First-principles data

Compound & Symmetry & Case & Theory & Remark & Result \\
\hline
MoRu2Al & Fm-3m & on the lattice of TaRu2Al & PW91 & - & DOS near E_F (about ±0.2 eV) 1.032 states/eV per atom; mean carrier speed at the Fermi energy 2.260 10⁵ m/s \\
ZrMo3Si4 & #25 & - & rSCAN & doubtful & DOS near E_F (about ±0.2 eV) 0.469 states/eV per atom \\
TiO & P-6m2 & - & PBEsol & doubtful & DOS near E_F (about ±0.2 eV) 0.033 states/eV per atom \\
La2Ag4MgTl & P4/mmm & - & PBE & - & DOS near E_F (about ±0.2 eV) 0.745 states/eV per atom \\
orthorhombic nickel germanide & - & - & SCAN & - & DOS near E_F (about ±0.2 eV) 0.282 states/eV per atom \\
L10 NiPd & - & +2.4% shear strain between [100] and [001] & PBE & - & DOS near E_F (about ±0.2 eV) 1.669 states/eV per atom; mean carrier speed at the Fermi energy 2.711 10⁵ m/s; spin polarization around the Fermi energy -76.92 %; largest single-site spin moment (m_max) 0.773 μ_B; E(ε) − E(0) 2.542 meV per atom; shear stress τ 2.523 GPa \\
fcc iridium & - & at 15 GPa & rSCAN & - & DOS near E_F (about ±0.2 eV) 0.842 states/eV per atom; mean carrier speed at the Fermi energy 8.499 10⁵ m/s \\
W3Mo2 & #69 & -1% biaxial strain in the (001) plane & WC & - & DOS near E_F (about ±0.2 eV) 0.541 states/eV per atom \\
TiTaO4 & #166 & - & PBEsol & - & DOS near E_F (about ±0.2 eV) 0.685 states/eV per atom; spin polarization around the Fermi energy 90.42 %; largest single-site spin moment (m_max) 0.748 μ_B \\
LaYNi2Se6 & #123 & - & PBEsol & - & DOS near E_F (about ±0.2 eV) 0.594 states/eV per atom \\
AuCdGe8 & #65 & - & PBEsol & doubtful & DOS near E_F (about ±0.2 eV) 0.357 states/eV per atom \\
MnIrGa2 & #123 & -1% uniaxial strain along [100] & PBEsol & - & DOS near E_F (about ±0.2 eV) 0.381 states/eV per atom; mean carrier speed at the Fermi energy 5.719 10⁵ m/s; spin polarization around the Fermi energy -12.91 %; largest single-site spin moment (m_max) 2.388 μ_B; E(ε) − E(0) 0.908 meV per atom; σ (uniaxial, tension positive) -2.167 GPa \\
Cs2LiAsI6 & P4/mmm & +2% biaxial strain in the (001) plane & PBE & - & DOS near E_F (about ±0.2 eV) 0.393 states/eV per atom; E(ε) − E(0) 3.602 meV per atom; average in-plane stress (σ_xx + σ_yy)/2 (tensile > 0) 0.587 GPa \\
RuPt & #187 & -1.5% biaxial strain in the (11-20) plane & r²SCAN & - & DOS near E_F (about ±0.2 eV) 1.272 states/eV per atom; mean carrier speed at the Fermi energy 3.761 10⁵ m/s; E(ε) − E(0) 9.018 meV per atom; average in-plane stress (σ_xx + σ_yy)/2 (tensile > 0) -6.396 GPa \\
cubic Laves phase LuAl2 & #227 & - & r²SCAN & - & DOS near E_F (about ±0.2 eV) 0.542 states/eV per atom \\
Co2Ni2Pd & #166 & - & PBEsol & - & DOS near E_F (about ±0.2 eV) 1.224 states/eV per atom; spin polarization around the Fermi energy -72.38 %; largest single-site spin moment (m_max) 1.815 μ_B \\